Simulation summary

Formula & Symmetry & Method & Shear modulus μ [GPa] & E [GPa] \\
\hline
Pt3Ge4 & R-3m & DFT-r2SCAN & 29 & 80 \\